First-principles data

| compound | symmetry | case | functional | remark | result |
|---|---|---|---|---|---|
| ZrAu5Ag2 | I4/mmm | - | EAM (force field) | - | Hill shear modulus 22.22 GPa; isotropic Young's modulus in the Voigt–Reuss–Hill (VRH) scheme 62.90 GPa; C11 136.3 GPa; C12 110.0 GPa; C13 121.5 GPa; C33 142.5 GPa |
| AgFe2Ti3 | P4/mmm | - | PET-OMat-S (machine-learned potential) | - | Hill shear modulus 52.19 GPa; isotropic Young's modulus in the Voigt–Reuss–Hill (VRH) scheme 139.3 GPa; C11 252.9 GPa; C12 74.53 GPa; C13 106.7 GPa; C33 184.7 GPa |
| CuGaInTe4 | P222 | - | SevenNet-0 (machine-learned potential) | doubtful: it relaxed to a cell whose proportions differ from the given one's by over 8% | Hill shear modulus 8.54 GPa; isotropic Young's modulus in the Voigt–Reuss–Hill (VRH) scheme 23.30 GPa; ν (Hill average) 0.365; polycrystalline longitudinal sound velocity 2.679 km s⁻¹; transverse sound velocity vt of the polycrystalline aggregate 1.237 km s⁻¹; Debye temperature ΘD from the average sound velocity 130.3 K |
| GeO6TaY | P-31c | - | DFT (r2SCAN) | - | Hill shear modulus 79.76 GPa; isotropic Young's modulus in the Voigt–Reuss–Hill (VRH) scheme 207.4 GPa; C11 331.9 GPa; C12 152.8 GPa; C13 110.8 GPa |
| Al5AsP2Sb2 | P1 | - | PET-OMAD-S (machine-learned potential) | - | Hill shear modulus 34.16 GPa; isotropic Young's modulus in the Voigt–Reuss–Hill (VRH) scheme 87.17 GPa; maximum zone-centre vibrational frequency of the computational cell 416.4 1/cm; energy relative to the ordered Imm2 structure -6.385 meV/atom; ν (Hill average) 0.276; Vickers hardness HV from an empirical formula 5.158 GPa |
| AgAuGeTe4Zn | I-4 | - | PET-OMAD-S (machine-learned potential) | - | Hill shear modulus 14.82 GPa; isotropic Young's modulus in the Voigt–Reuss–Hill (VRH) scheme 40.46 GPa; C11 61.92 GPa; C12 43.98 GPa; C13 43.79 GPa; C33 64.33 GPa |
| Co7Au | Fm-3m | - | DFT (PBEsol) | doubtful: the cell is unstable against strain in DFT | Hill shear modulus 105.9 GPa; isotropic Young's modulus in the Voigt–Reuss–Hill (VRH) scheme 276.2 GPa; C11 312.2 GPa; C12 195.3 GPa; C44 157.6 GPa; ν (Hill average) 0.303 |
| AuC2V5 | Immm | - | PET-MAD-S 1.6 (machine-learned potential) | - | Hill shear modulus 93.36 GPa; isotropic Young's modulus in the Voigt–Reuss–Hill (VRH) scheme 245.0 GPa; ν (Hill average) 0.312; polycrystalline longitudinal sound velocity 6.350 km s⁻¹; transverse sound velocity vt of the polycrystalline aggregate 3.317 km s⁻¹; Debye temperature ΘD from the average sound velocity 487.5 K |
| NbO4Ru | Cmmm | - | PET-OMat-S (machine-learned potential) | - | Hill shear modulus 79.19 GPa; isotropic Young's modulus in the Voigt–Reuss–Hill (VRH) scheme 211.7 GPa; ν (Hill average) 0.336; polycrystalline longitudinal sound velocity 7.206 km s⁻¹; transverse sound velocity vt of the polycrystalline aggregate 3.578 km s⁻¹; Debye temperature ΘD from the average sound velocity 529.0 K |
| Rb2NaBi | P63/mmc | on the lattice of K2NaBi | PET-MAD-S 1.6 (machine-learned potential) | - | Hill shear modulus 10.39 GPa; isotropic Young's modulus in the Voigt–Reuss–Hill (VRH) scheme 25.79 GPa; C11 33.63 GPa; C12 8.98 GPa; C13 8.01 GPa; C33 32.13 GPa |
| Al2Ba3In4 | C2/m | - | PET-OMAD-S (machine-learned potential) | - | Hill shear modulus 16.46 GPa; isotropic Young's modulus in the Voigt–Reuss–Hill (VRH) scheme 42.24 GPa; ν (Hill average) 0.283; polycrystalline longitudinal sound velocity 3.149 km s⁻¹; transverse sound velocity vt of the polycrystalline aggregate 1.732 km s⁻¹; Debye temperature ΘD from the average sound velocity 182.8 K |
| AlSb5Y4 | I4/m | - | MACE-MPA-0 (machine-learned potential) | - | Hill shear modulus 25.27 GPa; isotropic Young's modulus in the Voigt–Reuss–Hill (VRH) scheme 64.65 GPa; C11 95.59 GPa; C12 31.07 GPa; C13 15.74 GPa; C33 123.3 GPa |
| ScMn2Sn2 | I4/mmm | - | MACE-MPA-0 (machine-learned potential) | not the ground state | Hill shear modulus 19.65 GPa; isotropic Young's modulus in the Voigt–Reuss–Hill (VRH) scheme 53.96 GPa; C11 76.35 GPa; C12 74.10 GPa; C13 55.06 GPa; C33 119.0 GPa |
| Co5Ta4 | I4/mmm | - | PET-OMat-S (machine-learned potential) | - | Hill shear modulus 81.32 GPa; isotropic Young's modulus in the Voigt–Reuss–Hill (VRH) scheme 217.1 GPa; C11 298.5 GPa; C12 197.6 GPa; C13 177.5 GPa; C33 276.2 GPa |
| AgAl6CuIr2 | P3m1 | - | MACE-MPA-0 (machine-learned potential) | - | Hill shear modulus 60.00 GPa; isotropic Young's modulus in the Voigt–Reuss–Hill (VRH) scheme 155.2 GPa; C11 211.1 GPa; C12 92.74 GPa; C13 72.71 GPa; C33 225.8 GPa |
| Co3MnNi2 | Amm2 | - | PET-OMat-S (machine-learned potential) | - | Hill shear modulus 107.5 GPa; isotropic Young's modulus in the Voigt–Reuss–Hill (VRH) scheme 267.8 GPa; ν (Hill average) 0.245; polycrystalline longitudinal sound velocity 5.965 km s⁻¹; transverse sound velocity vt of the polycrystalline aggregate 3.466 km s⁻¹; Debye temperature ΘD from the average sound velocity 518.1 K |
| Br2I4NbRb2 | C2/m | - | SevenNet-0 (machine-learned potential) | - | Hill shear modulus 2.73 GPa; isotropic Young's modulus in the Voigt–Reuss–Hill (VRH) scheme 7.34 GPa; ν (Hill average) 0.341; polycrystalline longitudinal sound velocity 1.672 km s⁻¹; transverse sound velocity vt of the polycrystalline aggregate 0.820 km s⁻¹; Debye temperature ΘD from the average sound velocity 78.73 K |
| C2ZnZr3 | P63/mmc | - | PET-OMat-S (machine-learned potential) | - | Hill shear modulus 64.29 GPa; isotropic Young's modulus in the Voigt–Reuss–Hill (VRH) scheme 163.8 GPa; C11 269.2 GPa; C12 88.23 GPa; C13 62.67 GPa; C33 162.7 GPa |
| MgSr2Te3 | P-3m1 | - | PET-OMAD-S (machine-learned potential) | - | Hill shear modulus 22.79 GPa; isotropic Young's modulus in the Voigt–Reuss–Hill (VRH) scheme 57.29 GPa; C11 65.33 GPa; C12 24.71 GPa; C13 26.42 GPa; C33 67.62 GPa |
| Cd5HgSTe5 | Pmm2 | - | PET-OMat-S (machine-learned potential) | - | Hill shear modulus 14.28 GPa; isotropic Young's modulus in the Voigt–Reuss–Hill (VRH) scheme 37.88 GPa; ν (Hill average) 0.326; polycrystalline longitudinal sound velocity 3.106 km s⁻¹; transverse sound velocity vt of the polycrystalline aggregate 1.578 km s⁻¹; Debye temperature ΘD from the average sound velocity 161.7 K |
| Cd2HgTe4Zn | Pm | - | MACE-MPA-0 (machine-learned potential) | - | Hill shear modulus 13.96 GPa; isotropic Young's modulus in the Voigt–Reuss–Hill (VRH) scheme 37.16 GPa; ν (Hill average) 0.331; polycrystalline longitudinal sound velocity 3.046 km s⁻¹; transverse sound velocity vt of the polycrystalline aggregate 1.532 km s⁻¹; Debye temperature ΘD from the average sound velocity 156.5 K |
| Ga6MoNb | P4/mmm | in the unit cell of NbMoAl6 | MACE-MPA-0 (machine-learned potential) | - | Hill shear modulus 78.84 GPa; isotropic Young's modulus in the Voigt–Reuss–Hill (VRH) scheme 204.0 GPa; C11 247.3 GPa; C12 179.9 GPa; C13 89.07 GPa; C33 278.6 GPa |
| BiNa2O4Y | P2/m | - | MACE-MPA-0 (machine-learned potential) | - | Hill shear modulus 40.83 GPa; isotropic Young's modulus in the Voigt–Reuss–Hill (VRH) scheme 103.2 GPa; ν (Hill average) 0.264; polycrystalline longitudinal sound velocity 4.751 km s⁻¹; transverse sound velocity vt of the polycrystalline aggregate 2.690 km s⁻¹; Debye temperature ΘD from the average sound velocity 361.1 K |
| AsLu4Te3 | Cmmm | - | PET-OMAD-S (machine-learned potential) | - | Hill shear modulus 18.58 GPa; isotropic Young's modulus in the Voigt–Reuss–Hill (VRH) scheme 50.30 GPa; ν (Hill average) 0.353; polycrystalline longitudinal sound velocity 2.983 km s⁻¹; transverse sound velocity vt of the polycrystalline aggregate 1.421 km s⁻¹; Debye temperature ΘD from the average sound velocity 160.4 K |
| LaAsO3 | R3m | - | DFT (PBEsol) | - | Hill shear modulus 12.49 GPa; isotropic Young's modulus in the Voigt–Reuss–Hill (VRH) scheme 34.70 GPa; C11 124.7 GPa; C12 93.82 GPa; C13 42.71 GPa |
| MgN2V | R-3m | FM state | DFT (r2SCAN) | doubtful | Hill shear modulus 166.3 GPa; isotropic Young's modulus in the Voigt–Reuss–Hill (VRH) scheme 398.9 GPa; C11 459.8 GPa; C12 88.41 GPa; C13 104.9 GPa; C33 472.8 GPa |
| Al4O8Si | C2/m | - | MACE-MPA-0 (machine-learned potential) | - | Hill shear modulus 107.3 GPa; isotropic Young's modulus in the Voigt–Reuss–Hill (VRH) scheme 270.2 GPa; ν (Hill average) 0.259; polycrystalline longitudinal sound velocity 9.796 km s⁻¹; transverse sound velocity vt of the polycrystalline aggregate 5.585 km s⁻¹; Debye temperature ΘD from the average sound velocity 863.5 K |
| AgTe2Ti | Cm | - | MACE-MPA-0 (machine-learned potential) | - | Hill shear modulus 14.80 GPa; isotropic Young's modulus in the Voigt–Reuss–Hill (VRH) scheme 40.23 GPa; C11 58.94 GPa; C12 27.33 GPa; C13 50.52 GPa; C33 107.2 GPa |
| LaInSeTe | R3m | - | DFT (PBEsol) | - | Hill shear modulus 17.68 GPa; isotropic Young's modulus in the Voigt–Reuss–Hill (VRH) scheme 45.01 GPa; C11 55.96 GPa; C12 17.03 GPa; C13 25.10 GPa |
| BaCa2Ga2Zn2 | R-3m | - | PET-OMat-S (machine-learned potential) | - | Hill shear modulus 17.34 GPa; isotropic Young's modulus in the Voigt–Reuss–Hill (VRH) scheme 43.86 GPa; C11 70.49 GPa; C12 20.37 GPa; C13 22.28 GPa; C33 30.95 GPa |
| Cu2Ga3NiSc2Zr | Imm2 | - | SevenNet-0 (machine-learned potential) | - | Hill shear modulus 19.69 GPa; isotropic Young's modulus in the Voigt–Reuss–Hill (VRH) scheme 55.70 GPa; maximum zone-centre vibrational frequency of the computational cell 214.3 1/cm; energy relative to the ordered Amm2 structure 0.648 meV/atom; ν (Hill average) 0.414; polycrystalline longitudinal sound velocity 4.542 km s⁻¹ |
| Ag2SnSe3 | Cmc21 | - | MACE-MPA-0 (machine-learned potential) | - | Hill shear modulus 9.49 GPa; isotropic Young's modulus in the Voigt–Reuss–Hill (VRH) scheme 26.31 GPa; ν (Hill average) 0.386; polycrystalline longitudinal sound velocity 3.051 km s⁻¹; transverse sound velocity vt of the polycrystalline aggregate 1.314 km s⁻¹; Debye temperature ΘD from the average sound velocity 144.2 K |